{"compound": "cubic IrTaZn2", "space_group": "F-43m, No. 216", "method": "HSE06 hybrid DFT", "calculated smallest direct gap [eV]": 1.528, "hole mass (harmonic mean over directions) [m_e]": 0.491}
{"compound": "rhombohedral AcBrFI", "space_group": "R3m, No. 160", "system": "2D sheet, 2 monolayers", "method": "TASK", "calculated smallest direct gap [eV]": 5.180}
{"compound": "YAlCO", "space_group": "P63mc", "system": "(11-20) surface, 3.4 Å film", "method": "N12-SX", "calculated smallest direct gap [eV]": 2.338}
{"compound": "orthorhombic Bi2S2Se (100) surface", "space_group": "Immm, No. 71", "system": "film thickness 12.2 Å", "method": "rev-vdW-DF2", "remark": "doubtful: the cells may differ in a second way, such as a distortion that only some of them made, so their differences needn't come from the stated change", "calculated smallest direct gap [eV]": 1.366}
{"compound": "orthorhombic BBaF5", "space_group": "Pmn21, No. 31", "method": "HSE06 hybrid DFT", "calculated smallest direct gap [eV]": 9.868}
{"compound": "AcZnPO", "space_group": "P4/nmm", "system": "(100) surface, 6.1 Å film", "method": "HSE06 hybrid DFT", "calculated smallest direct gap [eV]": 1.525}
{"compound": "orthorhombic BeCdSe2 (100) surface", "space_group": "Pna21, No. 33", "system": "film thickness 13.5 Å", "method": "DFT (PBEsol)", "calculated smallest direct gap [eV]": 1.949}
{"compound": "rhombohedral O3OsTl (11-20) surface", "space_group": "R-3, No. 148", "system": "film thickness 10.7 Å", "method": "HSE06 hybrid DFT", "remark": "doubtful: the gap is so narrow that the bands may be crossed or inverted", "calculated smallest direct gap [eV]": 0.115}
{"compound": "monoclinic B2O9S2", "space_group": "C2, No. 5", "system": "2D sheet, 2 monolayers", "method": "DFT-LDA", "calculated smallest direct gap [eV]": 7.758}
{"compound": "monoclinic Bi4GeSnTe8", "space_group": "P2/m, No. 10", "system": "2D sheet, 1 monolayer", "method": "HSEsol", "calculated smallest direct gap [eV]": 1.267, "hole mass (harmonic mean over directions) [m_e]": 0.409}
{"compound": "cubic BaHgKSb (110) surface", "space_group": "F-43m, No. 216", "system": "film thickness 5.8 Å", "method": "HSE06 hybrid DFT", "calculated smallest direct gap [eV]": 1.549}
{"compound": "monoclinic BaGaSb3Sn (010) surface", "space_group": "P21/m, No. 11", "system": "film thickness 9.0 Å", "method": "HSE06 hybrid DFT", "remark": "doubtful: the gap is so narrow that the bands may be crossed or inverted", "calculated smallest direct gap [eV]": 0.063}
{"compound": "trigonal F6HgLiRb (11-20) surface", "space_group": "P312, No. 149", "system": "film thickness 8.1 Å", "method": "DFT (PBEsol)", "remark": "doubtful: the gap is so narrow that the bands may be crossed or inverted", "calculated smallest direct gap [eV]": 0.132}
{"compound": "RbGeSbBr6", "space_group": "P312", "system": "(11-20) surface, 3.6 Å film", "method": "HSE06 hybrid DFT", "calculated smallest direct gap [eV]": 2.963}
{"compound": "rhombohedral CaCl3Rb (11-20) surface", "space_group": "R3c, No. 161", "system": "film thickness 15.1 Å", "method": "HSE06 hybrid DFT", "calculated smallest direct gap [eV]": 6.164}
{"compound": "monoclinic CdMgTe3Zn (010) surface", "space_group": "Cm, No. 8", "system": "film thickness 6.7 Å", "method": "HISS+SOC", "calculated smallest direct gap [eV]": 2.885}
{"compound": "orthorhombic C3HfSi2", "space_group": "Imm2, No. 44", "method": "HISS", "calculated smallest direct gap [eV]": 1.615}
{"compound": "cubic KNaRbSb", "space_group": "F-43m, No. 216", "method": "HSE06 hybrid DFT", "calculated smallest direct gap [eV]": 1.274, "hole mass (harmonic mean over directions) [m_e]": 0.348}
{"compound": "rhombohedral Br3LiSn (11-20) surface", "space_group": "R3c, No. 161", "system": "film thickness 10.8 Å", "method": "rev-vdW-DF2", "calculated smallest direct gap [eV]": 2.701}
{"compound": "tetragonal ordered Ba0.5Ca0.5Te2 (100) surface", "space_group": "P4/nbm, No. 125", "system": "film thickness 10.3 Å", "method": "HSE06 hybrid DFT", "calculated smallest direct gap [eV]": 1.857}
{"compound": "alpha-cristobalite GeO2", "space_group": "P41212", "system": "(101) surface, 4.1 Å film", "observed": "bulk GeO2 (rutile, P42/mnm): optical gap 5.35 eV (direct-allowed transition)", "method": "HSE06 hybrid DFT", "calculated smallest direct gap [eV]": 5.558}
{"compound": "orthorhombic Ba5Sb4 (001) surface", "space_group": "Cmce, No. 64", "system": "film thickness 13.5 Å", "method": "HSE06 hybrid DFT", "calculated smallest direct gap [eV]": 1.206}
{"compound": "orthorhombic O4SiSr2", "space_group": "Fddd, No. 70", "method": "HSE06 hybrid DFT", "calculated smallest direct gap [eV]": 5.926}
{"compound": "monoclinic MoS6SnW", "space_group": "Cm, No. 8", "system": "2D sheet, 1 monolayer", "method": "HSE06+D3", "calculated smallest direct gap [eV]": 1.168}
{"compound": "TiMnPtAl", "space_group": "F-43m", "method": "HSE06 hybrid DFT", "calculated smallest direct gap [eV]": 1.729, "hole mass (harmonic mean over directions) [m_e]": 0.502}
{"compound": "monoclinic Ag2SrTe2", "space_group": "C2/c, No. 15", "method": "r2SCAN meta-GGA", "calculated smallest direct gap [eV]": 1.488}
{"compound": "α-Br2Ga (001) surface", "system": "film thickness 10.0 Å", "method": "HSE06 hybrid DFT", "calculated smallest direct gap [eV]": 4.279}
{"compound": "monoclinic AlAs2In2Sb", "space_group": "Cm, No. 8", "method": "TPSS", "calculated smallest direct gap [eV]": 0.209}
{"compound": "monoclinic AlO4W", "space_group": "C2/m, No. 12", "method": "DFT-LDA", "calculated smallest direct gap [eV]": 1.099}
{"compound": "rhombohedral Pb3Se5Sn2 (11-20) surface", "space_group": "R-3m, No. 166", "system": "film thickness 6.4 Å", "method": "HSE12", "calculated smallest direct gap [eV]": 0.346}
{"compound": "tetragonal Br2Cl2MgRb2", "space_group": "I4/mmm, No. 139", "method": "optPBE-vdW", "calculated smallest direct gap [eV]": 4.351}
{"compound": "monoclinic Al2Ga3NP4 (010) surface", "space_group": "Cm, No. 8", "system": "film thickness 5.6 Å", "method": "HSE06 hybrid DFT", "calculated smallest direct gap [eV]": 1.561}